{"compound": "Pb3SeTe2", "space_group": "#59", "system": "(100) slab, 8.9 Å thick", "method": "DFT-HSE06", "calculated bandgap [eV]": 1.40}
{"compound": "MgHfCuZn", "space_group": "F-43m", "system": "(110) surface, 9.0 Å film", "method": "r2SCAN+SOC", "calculated bandgap [eV]": 0.00}
{"compound": "CaAuInGa", "space_group": "#12", "method": "HISS", "calculated bandgap [eV]": 0.00}
{"compound": "Ta3MoC4", "space_group": "Pm-3m", "method": "PBEsol+DMFT", "calculated bandgap [eV]": 0.00}
{"compound": "Au5Ag2Cu", "space_group": "#139", "method": "DFT-r2SCAN", "calculated bandgap [eV]": 0.00}
{"compound": "LaRuNAs", "space_group": "#129", "method": "BLYP", "calculated bandgap [eV]": 0.00}
{"compound": "ScHf2Rh4Zn", "space_group": "#166", "system": "(10-10) slab, 6.4 Å thick", "method": "DFT-HSE06", "calculated bandgap [eV]": 0.00}
{"compound": "BaSnBi2", "system": "(001) film, about 9 Å thick (on the ordered crystal's own axes)", "method": "rev-vdW-DF2", "calculated bandgap [eV]": 0.00}